First-principles data

r2SCAN meta-GGA gives HoAu [Cmcm] (remark: 4f moments left out) a total magnetic moment per atom of 0.0 μ_B/atom.
r2SCAN+rVV10 predicts that Tl3Au4Te3 [P21/m, monoclinic] has a total magnetic moment per atom of 0.0 μ_B/atom.
r2SCAN meta-GGA gives Lu2C2Te [C2/m, monoclinic] a total magnetic moment per atom of 0.0 μ_B/atom.
r2SCAN meta-GGA gives MoNiSi [P-62m] a total magnetic moment per atom of 0.0 μ_B/atom.
r2SCAN+U predicts that Li2Y2MoO5 [P-1, triclinic] has a total magnetic moment per atom of 0.0 μ_B/atom.
r2SCAN meta-GGA gives KFe2P2 [I4/mmm, tetragonal] a total magnetic moment per atom of 0.0 μ_B/atom.
r2SCAN+D4 predicts that trigonal GST-225 has a total magnetic moment per atom of 0.0 μ_B/atom.
DFT (PBE) predicts that ScHfCu [I4mm, tetragonal] has a total magnetic moment per atom of 0.0 μ_B/atom.
DFT (PBE) gives Li14Si3B3 [Pm, monoclinic] a total magnetic moment per atom of 0.0 μ_B/atom.
r2SCAN meta-GGA predicts that CaAu2Al2 [P4/nmm] has a total magnetic moment per atom of 0.0 μ_B/atom.
r2SCAN+U predicts that NaMnPd2O6 [C2/m, monoclinic] (remark: the magnetic order is undecided) has a total magnetic moment per atom of 0.4 μ_B/atom.
r2SCAN+rVV10 gives Pa3VSb5 [P63/mcm, hexagonal] a total magnetic moment per atom of 0.7 μ_B/atom.